Simulation summary

crystal, symmetry, case, functional, remark, electron affinity χ [eV], experiment
BiSbTe3, No. 166, "ultrathin sheet, 3-layer slab", PBE+D3(BJ), -, 4.37, -
BiSb3S3Te3, Cm, "sheet, 1 layer", PBE+D3(BJ), doubtful, 4.95, -
zinc-blende SiGe, F-43m, "(110) surface, 7.8 Å film, hydrogen-capped", PBE0@PBE, -, 2.73, -
HfSSe, No. 12, "ultrathin sheet, 2-layer slab", r2SCAN+D3(BJ), -, 5.02, -
AlGaPSb(11-20), No. 156, d_slab = 8.2 Å, PBE, -, 3.65, -
BiSbSeTe2, -, ultrathin sheet, LDA, -, 4.81, -
BAs, P-6m2, "sheet, 1 layer", rev-vdW-DF2, -, 4.28, -
BiSbSe2Te, No. 160, "ultrathin sheet, 2-layer slab", HSE06@PBE, -, 4.57, -
InCdScO4(11-20), No. 160, d_slab = 5.2 Å, PBE, -, 4.08, -
Sr2ZrTiO6, I4/m, "(100) surface, 5.7 Å film", r2SCAN, -, 1.60, -
In5P2As2Sb(100), No. 119, d_slab = 4.3 Å, LDA, -, 3.92, -
Ga4InAlP4As2(010), No. 8, d_slab = 11.9 Å, PBE, -, 4.26, -
GaCaGeH(11-20), No. 156, d_slab = 10.4 Å, PBE0@PBE, -, 3.07, -
3C-GaP(110), -, d_slab = 7.7 Å, LDA, -, 4.39, "electron affinity 3.45 eV (single crystal, (110) face, cleaved surface, approximate preliminary value, photoemission)"
ordered Si1.5Ge0.5C(100), No. 5, d_slab = 15.2 Å, PW91, -, 4.74, -
Na2LiF3, P-3m1, "(10-10) surface, 8.2 Å film", PBE+D4, -, 1.67, -